First-principles data

hexagonal Sc10Ga3As3 (space group P-62m), Ge substitutional on Ga (Ge_Ga), 1 in 6 by PET-MAD-S 1.6 (machine-learned potential) => substitution energy -0.76 eV
LiBeSb (space group Cmc21), Mg substituting for Li, 1 in 8 by PET-OMat-S (machine-learned potential) => substitution energy 1.03 eV
A15 Ta3Au (space group Pm-3n), vanadium substitutional on Au, 1 in 8 by HSE06 => substitution energy -1.29 eV
tetragonal AgInTe2 (space group I-42d), Br substitutional on Te (Br_Te), 1 in 16 by r²SCAN => substitution energy 0.38 eV
triclinic In2PbCl2Br2 (space group P-1), Ga substitutional on Pb (Ga_Pb), 1 in 5 by OFR2 (remark: doubtful: it includes the strain energy of another functional's geometry) => substitution energy 1.14 eV
tetragonal CaPtAl (space group P4/nmm), Na substitutional on Ca (Na_Ca), 1 in 8 by HSE06 (remark: doubtful: it includes the strain energy of another functional's geometry) => substitution energy 1.13 eV
RbCdCO3F (space group P-6c2), K substituting for Rb, 1 in 6 by PET-MAD-S 1.6 (machine-learned potential) => substitution energy -0.04 eV
rhombohedral Sc3Pd2 (space group R-3), Hf substitutional on Sc (Hf_Sc) (10-fold site), 1 in 18 by PET-OMat-S (machine-learned potential) => substitution energy 0.53 eV
monoclinic Sc2TiRu3Si3 (space group Cm), Sb substitutional on Si (Sb_Si) (next to 3 Ru, 4 Sc and 2 Ti), 1 in 9 by SevenNet-0 (machine-learned potential) => substitution energy 0.87 eV
tetragonal Co2HfSi2 (space group I4/mmm), Au substitutional on Si (Au_Si), 1 in 10 by SevenNet-0 (machine-learned potential) => substitution energy 2.22 eV
tetragonal CuIn3P2S2 (space group P-4m2), Cl substitutional on S (Cl_S), 1 in 8 by PBEsol => substitution energy 0.56 eV
pyrite-type SiN2, Mo substitutional on Si (Mo_Si), 1 in 16 by r2SCAN+rVV10 => substitution energy 5.15 eV
ScTiAg4 (space group P4/mmm), Pt substituting for Ag (next to 5 Ag, 4 Sc and 1 Ti), 1 in 16 by LDA (remark: doubtful: it includes the strain energy of another functional's geometry) => substitution energy -1.55 eV
Cu3Zn (space group I4/mmm), Ni substituting for Cu (site 2 of 2), 1 in 24 by PBEsol => substitution energy -0.14 eV
fluorite-type NiSi2, Ta substitutional on Ni (Ta_Ni), 1 in 8 by r²SCAN => substitution energy 3.10 eV
hexagonal V4AuCuC2 (space group P-6m2), Zn substitutional on Cu (Zn_Cu), 1 in 4 by PET-OMat-S (machine-learned potential) => substitution energy -0.49 eV
Ca3As2P (space group P-62m), La substituting for Ca (site 2 of 2), 1 in 18 by HSE06 => substitution energy -0.43 eV
hexagonal IrCo5 (space group P-62m), Zn substitutional on Co (Zn_Co) (next to 9 Co and 3 Ir), 1 in 30 by r²SCAN => substitution energy 0.04 eV
tetragonal FeAl5 (space group I4/mcm), Hg substitutional on Al (Hg_Al) (2-fold site), 1 in 40 by HSE06 => substitution energy 1.03 eV
monoclinic CaV4O10 (space group Pm), Ti substitutional on vanadium (Ti_V) (site 2 of 4), 1 in 8 by HSE06 (remark: doubtful: it includes the strain energy of another functional's geometry) => substitution energy -0.65 eV
hexagonal Sr5Bi3 (space group P6_3/mcm), La substitutional on Sr (La_Sr) (14-fold site), 1 in 20 by PBEsol => substitution energy 0.35 eV
B1 ZrC, Ag substitutional on Zr (Ag_Zr), 1 in 16 by SevenNet-l3i5 (machine-learned potential) => substitution energy 6.47 eV
cubic SrTiO3 (space group Pm-3m), Ir substitutional on Ti (Ir_Ti), 1 in 8 by PET-OMat-S (machine-learned potential) => substitution energy 7.50 eV
monoclinic Pb4SnS5 (space group C2/m), P substitutional on S (P_S) (next to 5 Pb and 1 Sn), 1 in 15 by PBEsol (remark: doubtful) => substitution energy 1.20 eV
NaAg3S2 (space group Fd-3m), Au substituting for Ag, 1 in 12 by LDA (remark: doubtful: it includes the strain energy of another functional's geometry) => substitution energy 0.22 eV
monoclinic ordered Sn0.125Ge0.4375Si0.4375 (space group Pm), Sb substitutional on Sn (Sb_Sn) (next to 3 Ge and 1 Si), 1 in 4 by PBEsol => substitution energy 0.37 eV
hexagonal ordered Ti2CGe0.5Sn0.5 (space group P-6m2), In substitutional on Sn (In_Sn), 1 in 4 by PBEsol => substitution energy 0.13 eV
orthorhombic LiB6C (space group Amm2), Mg substitutional on Li (Mg_Li), 1 in 8 by r²SCAN => substitution energy 1.73 eV
delafossite ScCuO2 (space group R-3m), Ca substituting for Sc, 1 in 7 by PBEsol => substitution energy 2.64 eV
tetragonal Hf2NbSb (space group P4/mmm), Zr substitutional on Nb (Zr_Nb), 1 in 8 by HSE06 => substitution energy 0.05 eV
tetragonal ScNbAs (space group P4/nmm), Zr substitutional on Sc (Zr_Sc), 1 in 8 by optB88-vdW (remark: doubtful: it includes the strain energy of another functional's geometry) => substitution energy 0.14 eV
monoclinic YScMn2CSi2 (space group Cm), vanadium substitutional on Mn (site 1 of 2), 1 in 8 by PET-OMat-S (machine-learned potential) => substitution energy 0.20 eV